Calculated properties

| Compound | Symmetry | System | Functional | Remark | Result |
|---|---|---|---|---|---|
| zinc-blende InP | F-43m | vacancy of In next to interstitial H, charge -2, atom: In with 4 P at 2.52 to 2.60 Å, 4.1 Å from the defect | PBEsol ΔSCF on r²SCAN geometries | such values missed their lab check, which had only other elements; one k-point can split like atoms by about 0.3 eV | ΔBE(In 3d) vs. defect-free bulk -0.60 eV |
| 4H-silicon carbide | - | P–N defect pair (P_C–N_C), 4H polytype, charge +1, spin 1/2, on the hexagonal site of C and the hexagonal site of C, about C1 symmetry, nucleus: N with 4 Si at 1.88 to 1.90 Å, part of the defect, 1.88 Å from the atom with the most spin | PBEsol on HSE06 geometries | sensitive to the k-mesh | a_iso(¹⁴N) 47.4 MHz; dipolar hyperfine coupling T of ¹⁴N (A∥ = A_iso + 2T) 1.10 MHz; quadrupolar coupling constant CQ for nitrogen-14 -0.74 MHz; site spin magnetisation (Voronoi-cell integration) 0.046 electrons |
| monoclinic hafnium oxide | - | N interstitial, M_tot = 0 μ_B at q = +3, M_tot = 1 μ_B at q = +2 | DFT (r2SCAN) | a lower electronic state was found; such barriers missed their lab check, and real ones can be far lower | classical activation energy for electron capture at charge +3, from the CC diagram 2.10 eV; Marcus barrier for conduction-band electron capture by the +3 charge state 2.45 eV |
| decomposition step of surface-bound cyclic CH2CH2CHCHCH2CHCHCH to cyclic CCH2CH2CHCHCHCH2CH plus adsorbed H on Al/Ir-terminated IrAl(110) | - | - | optB88-vdW//rev-vdW-DF2 | not checked against measurements | ΔE of reaction with adsorbates at infinite separation -0.14 eV |